DFT results

[r2SCAN+rVV10] a shorted capacitor of polar (Pca21) ZrO2 (001) between Cr(110) electrodes, 8 cation planes thick, bcc Cr strained to fit the film, abrupt single-domain model, polarization counted from cubic fluorite (remark: not checked against measurements): algebraically smaller principal strain of the electrode made commensurate with the film (compression negative) = -4.9 %, maximum principal strain of the electrode matched to the film (tensile positive) = -0.3 %
[r2SCAN+rVV10] shorted thin-film capacitor of wurtzite-structured Ga₀.₆₇Sc₀.₃₃N(0001) with Ru-terminated RuAl(001) as top and bottom electrodes, 8 cation layers, ordered alloy with the minority cation in zigzag chains, CsCl-structure RuAl electrodes strained to the film's in-plane lattice, single domain (remark: not checked against measurements): algebraically smaller principal strain of the electrode made commensurate with the film (compression negative) = -4.0 %, maximum principal strain of the electrode matched to the film (tensile positive) = -0.2 %
[r2SCAN+rVV10] polar Pca2_1 Hf₀.₅Zr₀.₅O₂(001) slab between the N faces of two TiN(111) electrodes shorted together, single-domain ordered-alloy slab with 8 cation planes, rock-salt-structured TiN strained to match it, abrupt contacts, P = 0 for cubic fluorite (remark: not checked against measurements): algebraically smaller principal strain of the electrode made commensurate with the film (compression negative) = 1.2 %, maximum principal strain of the electrode matched to the film (tensile positive) = 1.4 %
[r2SCAN+rVV10] shorted thin-film capacitor of wurtzite-structured ZnO(0001) with O-terminated IrO₂(101) as top and bottom electrodes, 8 cation planes thick, rutile IrO2 strained to fit the film, abrupt single-domain model (remark: not checked against measurements): algebraically smaller principal strain of the electrode made commensurate with the film (compression negative) = -4.2 %, maximum principal strain of the electrode matched to the film (tensile positive) = 1.6 %